Simulation summary

Calculations on an As$_\text{Ge}$ center in GeSi$_7$ (#13) (sublattice concentration 1/4) with HSE06 yield a calculated largest E$_g$ near the Fermi energy of 1.035 eV and a calculated HOMO-LUMO energy gap ΔE$_{HL}$ of 0.000 eV.

With r2SCAN-L, we obtain for a Cl$_\text{Se}$ center (site 1 of 2) in Sc$_2$Se$_3$ (#12) (sublattice concentration 1/18) a calculated largest E$_g$ near the Fermi energy of 0.974 eV and a calculated HOMO-LUMO energy gap ΔE$_{HL}$ of 0.000 eV. When undoped Sc2Se3 (Fddd) is measured, the band gap is 2.13 eV.

With evGW@r2SCAN, we obtain for Cd5ZnSe5Te (P1) a calculated largest E$_g$ near the Fermi energy of 1.446 eV and a calculated HOMO-LUMO energy gap ΔE$_{HL}$ of 1.446 eV.

Calculations on Tl$_2$K$_4$Rb$_2$SeCl$_7$ (#1) (two solute atoms far from each other) with HSE06 yield a calculated largest E$_g$ near the Fermi energy of 3.091 eV, a calculated HOMO-LUMO energy gap ΔE$_{HL}$ of 3.091 eV and a defect–defect interaction energy (negative if attractive) of -1.773 eV.

Calculations on Al substituting for Zn (site 4 of 7) in CdZn7S8 (Pm) (1 in 14) with LDA yield a calculated largest E$_g$ near the Fermi energy of 1.836 eV and a calculated HOMO-LUMO energy gap ΔE$_{HL}$ of 0.000 eV.

With HSE06, we obtain for a Cs$_\text{Ba}$ center (10-fold site) in Ba$_4$B$_2$N$_4$O (#64) (sublattice concentration 1/16) a calculated largest E$_g$ near the Fermi energy of 3.933 eV and a calculated HOMO-LUMO energy gap ΔE$_{HL}$ of 0.000 eV.

Calculations on a Cd$_\text{Li}$ center in AuLa$_2$LiO$_2$Se$_2$ (#115) (sublattice concentration 1/4) with HSE06 yield a calculated largest E$_g$ near the Fermi energy of 1.696 eV and a calculated HOMO-LUMO energy gap ΔE$_{HL}$ of 0.000 eV.

Calculations on a neutral H$_\text{i}$ center in MnBi$_2$ZnO$_6$ (#146) (cell size N$_{atoms}$ = 30) with GAM yield a calculated largest E$_g$ near the Fermi energy of 0.245 eV and a calculated HOMO-LUMO energy gap ΔE$_{HL}$ of 0.245 eV.

With MGGAC, we obtain for a neutral V$_\text{Cs}$ center (18-fold site) in Li$_3$Cs$_3$As$_2$ (#166) (cell size N$_{atoms}$ = 32) a calculated largest E$_g$ near the Fermi energy of 2.116 eV and a calculated HOMO-LUMO energy gap ΔE$_{HL}$ of 0.000 eV.

With HSE06, we obtain for a neutral O$_\text{i}$ center in Zn$_4$Cd$_2$MgTe$_7$ (#160) (cell size N$_{atoms}$ = 42) a calculated largest E$_g$ near the Fermi energy of 1.809 eV and a calculated HOMO-LUMO energy gap ΔE$_{HL}$ of 1.809 eV.

With HSE06, we obtain for Ga$_6$AlInSb$_8$ (#6) (middle dopant–dopant configuration) a calculated largest E$_g$ near the Fermi energy of 0.770 eV, a calculated HOMO-LUMO energy gap ΔE$_{HL}$ of 0.770 eV and a defect–defect interaction energy (negative if attractive) of 0.006 eV.

Calculations on a neutral V$_\text{Sn}$ center (site 1 of 2) in Zn$_2$Sn$_3$MgO$_6$ (#25) (cell size N$_{atoms}$ = 24) with TASK yield a calculated largest E$_g$ near the Fermi energy of 1.586 eV and a calculated HOMO-LUMO energy gap ΔE$_{HL}$ of 0.265 eV.

Calculations on a neutral V$_\text{O}$ center (3-fold site) in ThNa$_2$Rb$_2$O$_4$ (#12) (cell size N$_{atoms}$ = 27) with mBEEF yield a calculated largest E$_g$ near the Fermi energy of 1.783 eV and a calculated HOMO-LUMO energy gap ΔE$_{HL}$ of 0.422 eV.

Calculations on a Ge$_\text{Ga}$ center (site 3 of 4) in Ga$_2$AsSb (#31) (sublattice concentration 1/16) with HSE06 yield a calculated largest E$_g$ near the Fermi energy of 0.226 eV and a calculated HOMO-LUMO energy gap ΔE$_{HL}$ of 0.000 eV. In the lab, undoped GaAs0.5Sb0.5 (alloy, F-43m) shows a band gap of 0.81 eV.

With HSE06, we obtain for GeBiSbTe4 (P2) a calculated largest E$_g$ near the Fermi energy of 0.206 eV and a calculated HOMO-LUMO energy gap ΔE$_{HL}$ of 0.206 eV. As measured, GeBiSbTe4 (trigonal, R-3m) has a band gap of 0.2 eV.

With LDA, we obtain for a free-standing 2D crystal of TeAsCl a calculated largest E$_g$ near the Fermi energy of 1.682 eV and a calculated HOMO-LUMO energy gap ΔE$_{HL}$ of 1.682 eV.